First-principles data

| Formula | Space group | Theory | Density of electronic states g(E) within roughly 0.2 eV on either side of the Fermi level [states/eV per atom] | Spin polarization P close to the Fermi level [%] | Largest local magnetic moment (spin contribution) [μB] |
|---|---|---|---|---|---|
| VWS2Te2 | P3m1, #156 | LDA | 0.413 | -44.49 | 0.532 |